With r²SCAN+U, we obtain for the (111) surface of orthorhombic V₃SrO₇ in Pmmn, orthorhombic (remark: perhaps lowered by a distortion) a surface energy per unit area of 0.81 J m-2.
With r2SCAN, we obtain for the (110) surface of fluorite-type radium fluoride a surface energy per unit area of 0.41 J m-2.
With r2SCAN, we obtain for the (100) surface of A15 IrTi₃ in Pm-3n, cubic a surface energy per unit area of 2.23 J m-2.
With r2SCAN, we obtain for the (110) surface of β-bismuth(III) oxide a surface energy per unit area of 0.40 J m-2.
Calculations on the (100) surface of Al3PSe2S in Cm with r²SCAN+rVV10 yield a surface energy per unit area of 0.65 J m-2.
With r2SCAN, we obtain for the (110) surface of cubic Tc₂NbTi in Fm-3m, cubic a surface energy per unit area of 2.87 J m-2.
Calculations on the (21-30) surface of AcN in P63mc with r²SCAN+rVV10 yield a surface energy per unit area of 0.90 J m-2.
Calculations on the (10-10) surface of hexagonal GaLuO₃ in P6₃cm, hexagonal with r2SCAN yield a surface energy per unit area of 1.25 J m-2.